First-principles data

| Formula | Symmetry | Functional | E$_{f}$ [eV per atom] | observed |
|---|---|---|---|---|
| K6MgTe4 | P63mc | r2SCAN+rVV10 | -1.24 | - |
| ordered GeTe$_{0.5}$S$_{0.5}$ | P2$_{1}$/m | r2SCAN+rVV10 | -0.11 | - |
| Ra$_{3}$In$_{2}$O$_{5}$F$_{2}$ | I4/mmm | DFT-r2SCAN | -2.71 | - |
| Na2BeSe2 | Ibam | DFT-r2SCAN | -1.16 | - |
| CaZrGeO5 | P-1 | DFT-r2SCAN | -2.98 | - |
| caesium tetratitanate | C2/m | DFT-HSE06 | -2.96 | - |
| orthorhombic potassium sulfocyanate | - | DFT-r2SCAN | -0.53 | formation enthalpy = -200.2 kJ/mol (298 K) |
| Ce2Ru2In | Cmmm | DFT-r2SCAN | -0.49 | - |
| AgPSe3 | C2/m | DFT-r2SCAN | -0.11 | - |
| ordered CdTe$_{0.25}$Se$_{0.25}$S$_{0.5}$ | I$\bar{4}$2m | r2SCAN+rVV10 | -0.68 | - |
| Ga$_{2}$SiSe | I$\bar{4}$2d | DFT-r2SCAN | -0.31 | - |
| Li$_{2}$La$_{2}$Co$_{15}$ | R$\bar{3}$m | DFT-r2SCAN | 0.03 | - |
| BiCo$_{3}$O$_{8}$ | P4$_{1}$ | r2SCAN+U | -0.87 | - |
| CuGaSeS | Cc | DFT-r2SCAN | -0.64 | - |
| Ag$_{2}$HgSiSeS$_{3}$ | Cm | DFT-r2SCAN | -0.39 | - |
| pseudowollastonite-type strontium metasilicate | - | DFT-r2SCAN | -3.27 | formation enthalpy = -390.4 kcal/mol, or -3.386 eV/atom (298 K) |